formula & symmetry & system & functional & remark & energy of formation [eV] \\
\hline
BiSb$_{5}$Se$_{6}$Te$_{3}$ & P1 & neutral missing Se atom (VSe) (site 6 of 6), 30-atom supercell, elemental reference states & PET-MAD-S 1.6+D3(BJ) (machine-learned potential) & - & 1.68 \\
InGaPSb & Pmm2 & neutral Sb-on-Ga antisite (SbGa) (next to 2 P and 2 Sb), 32-atom supercell, elemental reference states & SevenNet-0+D3(BJ) (machine-learned potential) & - & 1.00 \\
Zr$_{2}$Rh$_{3}$Si & R$\bar{3}$m & neutral N interstitial ($\mathrm{N_{i}}$), 24-atom supercell, elemental reference states & PET-MAD-S 1.6 (machine-learned potential) & - & -0.08 \\
SrHgSn & Cmc2$_{1}$ & neutral missing Hg atom (VHg), 24-atom supercell, elemental reference states & vdW-DF3-opt1 & doubtful: it includes the strain energy of another functional's geometry & 1.15 \\
Co$_{3}$PtCu$_{4}$ & P2/m & neutral Cu-on-Pt antisite (CuPt), 32-atom supercell, elemental reference states & r²SCAN+rVV10 & - & 0.37 \\
TaNbW$_{2}$C$_{3}$ & R3m & neutral missing W atom (VW) (3-fold site), 28-atom supercell, elemental reference states & DFT (r2SCAN) & - & 1.91 \\
Nb$_{2}$MoRu & P4/mmm & neutral missing Nb atom (VNb), 32-atom supercell, elemental reference states & DFT (PBEsol) & - & 3.69 \\
Pd$_{7}$InSb$_{2}$As$_{2}$ & C2/m & neutral missing Pd atom (VPd) (6-fold site), 48-atom supercell, elemental reference states & DFT (r2SCAN) & - & 1.49 \\
SnGe$_{5}$N$_{8}$ & I$\bar{4}$ & neutral missing Ge atom (VGe) (site 2 of 2), 28-atom supercell, elemental reference states & hybrid DFT (HSE06) & doubtful: it includes the strain energy of another functional's geometry & 7.84 \\
Pb$_{4}$S$_{3}$Se & Fmm2 & neutral interstitial Pb ($\mathrm{Pb_{i}}$), 32-atom supercell, elemental reference states & hybrid DFT (HSE06) & doubtful: it includes the strain energy of another functional's geometry & 3.22 \\
Sr$_{2}$PtPd$_{3}$ & R$\bar{3}$m & neutral missing Pd atom (VPd), 24-atom supercell, elemental reference states & DFT (r2SCAN) & - & 1.79 \\
MgZnSe$_{2}$ & Cm & neutral missing Se atom (VSe) (next to 4 Zn), +0.8% equibiaxial strain in (10$\bar{1}$0) ∥ cubic {211}, supercell size: 32 atoms, pure elemental reservoirs & SOGGA & - & 3.54 \\